Simulation summary

CCF₃ on O/Ir(111) at an O precoverage of 5.8 atoms/nm² (1.03 nm² cell) was studied in optB88-vdW//rev-vdW-DF2 (remark: the same calculation in rev-vdW-DF2 missed its lab check on clean surfaces), where its formation energy (against CH4(g), HF(g) and H2(g)) equals 3.20 eV and its change in adsorption energy from the clean surface (positive if weaker) equals 0.48 eV. Within r2SCAN+rVV10//rev-vdW-DF2, CCO adsorbed on Rh(111) with a precoverage of 3.0 CHC nm⁻² (1.01 nm² cell) (remark: the same calculation in rev-vdW-DF2 missed its lab check on clean surfaces; the slab's lower magnetic state isn't used) is found to have a formation energy (against CH4(g), H2O(g) and H2(g)) of 3.28 eV and a change in adsorption energy from the clean surface (positive if weaker) of 0.15 eV.